formula	case	theory	remark	result
amorphous phase of In-Ga-Zn-O with 5:1:3 cation stoichiometry	O atom (bonded to 2 In, 1 Ga and 1 Zn; 3.68 Å from the defect) at an O vacancy with one H 2.5 Å away (charge -1; as H on metal; the missing O was bonded to 3 In and 1 Zn; the metals nearest to the vacant site are In at 1.6 Å, In at 1.8 Å, Zn at 2.7 Å, In at 2.7 Å and In at 3.3 Å)	DFT-r2SCAN	such values missed their lab check; a learned potential made the glass; metals trap two of the electrons, and in HSE06 such forms are almost never as stable as charge +1	NQCC C_Q for ¹⁷O 1.71 MHz; EFG asymmetry parameter η 0.72
amorphous In-Ga-O with In:Ga = 1:2	O atom (bonded to 2 In and 2 Ga at 1.93 to 2.21 Å), undefected host, quenched structure no. 8	r2SCAN with semicore states	such values missed their lab check; a learned potential made the glass	NQCC C_Q for ¹⁷O 1.28 MHz
amorphous In-Ga-O with In:Ga = 2:1	O atom (bonded to 3 In and 1 Ga at 1.96 to 2.19 Å), undefected host, quenched structure no. 4	LAK on r2SCAN geometries	such values missed their lab check; a learned potential made the glass	NQCC C_Q for ¹⁷O 1.70 MHz
amorphous In-Zn oxide (In:Zn = 1:5)	O atom (bonded to 1 In and 3 Zn; 3.22 Å from the defect) at interstitial H (charge -1; as H on metal; nearest metals Zn at 1.6 Å, Zn at 1.6 Å, Zn at 2.6 Å, Zn at 2.7 Å and Zn at 2.9 Å)	LAK on r2SCAN geometries	such values missed their lab check; a learned potential made the glass; the structure isn't a minimum in HSE06; usually not the lowest form at this charge; includes a lasting rearrangement of the glass	NQCC C_Q for ¹⁷O -2.13 MHz
amorphous Ga-Zn-O with Ga:Zn = 1:2	O atom (bonded to 1 Ga and 3 Zn; 3.63 Å from the defect) at an O vacancy with one H 3.9 Å away (charge -1; as H on metal; the missing O was bonded to 4 Zn; the metals nearest to the vacant site are Zn at 1.6 Å, Zn at 1.8 Å, Zn at 1.9 Å, Zn at 2.1 Å and Zn at 2.9 Å)	DFT-r2SCAN	such values missed their lab check; a learned potential made the glass; it may ionize in a larger cell; metals trap two of the electrons, and in HSE06 such forms are almost never as stable as charge +1	NQCC C_Q for ¹⁷O 1.84 MHz; EFG asymmetry parameter η 0.18
amorphous Ga-Zn-O with Ga:Zn = 1:1	O atom (bonded to 2 Ga and 1 Zn; 3.09 Å from the defect) at interstitial H (charge -1; as H on metal; nearest metals Zn at 1.6 Å, Zn at 1.8 Å, Ga at 3.1 Å, Ga at 3.1 Å and Zn at 3.3 Å)	HSE06 on r2SCAN geometries	such values missed their lab check; a learned potential made the glass; usually not the lowest form at this charge	NQCC C_Q for ¹⁷O 5.48 MHz
amorphous Ga-Zn-O with Ga:Zn = 5:1	O atom (bonded to 3 Ga; 3.21 Å from the defect) at an O vacancy with one H 4.0 Å away (charge +1; as H on metal; the missing O was bonded to 3 Ga; the metals nearest to the vacant site are Ga at 1.7 Å, Ga at 2.1 Å, Ga at 2.4 Å, Ga at 3.0 Å and Ga at 3.4 Å)	HSE06 on r2SCAN geometries	such values missed their lab check; a learned potential made the glass; includes a lasting rearrangement of the glass	NQCC C_Q for ¹⁷O 4.64 MHz
amorphous phase of In-Ga-Zn-O with 2:3:1 cation stoichiometry	O atom (bonded to 1 In and 2 Ga; 3.39 Å from the defect) at an O vacancy holding one H (charge -1; as H on metal; the missing O was bonded to 1 In and 2 Ga; nearest metals Ga at 1.7 Å, In at 1.8 Å, Ga at 2.1 Å, Ga at 3.0 Å and Ga at 3.5 Å)	LAK on r2SCAN geometries	such values missed their lab check; a learned potential made the glass; the structure isn't a minimum in HSE06; metals trap two of the electrons, and in HSE06 such forms are almost never as stable as charge +1; includes a lasting rearrangement of the glass	NQCC C_Q for ¹⁷O 4.68 MHz
amorphous Ga-Zn-O with Ga:Zn = 1:5	O atom (bonded to 4 Zn; 3.08 Å from the defect) at an O vacancy holding two H (charge +2; as one H on metal and a hydroxyl; the missing O was bonded to 1 Ga and 3 Zn; nearest metals Ga at 1.7 Å, Zn at 2.1 Å, Zn at 2.1 Å, Zn at 2.3 Å and Zn at 3.4 Å)	LAK on r2SCAN geometries	such values missed their lab check; a learned potential made the glass	NQCC C_Q for ¹⁷O -1.38 MHz
amorphous In-Zn-O with In:Zn = 2:1	O atom (bonded to 3 In; 2.73 Å from the defect) at an O vacancy (charge +2; the missing O was bonded to 3 In and 1 Zn; nearest metals Zn at 2.0 Å, In at 2.4 Å, In at 2.5 Å, In at 2.6 Å and In at 3.3 Å)	HSE06 on r2SCAN geometries	such values missed their lab check; a learned potential made the glass	NQCC C_Q for ¹⁷O -5.27 MHz
amorphous In-Ga-O with In:Ga = 1:5	O atom (bonded to 1 In and 2 Ga at 1.84 to 2.25 Å), undefected host, quenched structure no. 5	LAK on r2SCAN geometries	such values missed their lab check; a learned potential made the glass	NQCC C_Q for ¹⁷O 5.34 MHz
amorphous In-Zn-O with In:Zn = 5:1	O atom (bonded to 3 In; 2.69 Å from the defect) at an O vacancy holding two H (charge 0; as two H on metals; the missing O was bonded to 3 In; nearest metals In at 1.8 Å, In at 2.3 Å, In at 2.4 Å, In at 3.1 Å and In at 3.3 Å)	DFT-r2SCAN	such values missed their lab check; a learned potential made the glass	NQCC C_Q for ¹⁷O 4.73 MHz; EFG asymmetry parameter η 0.33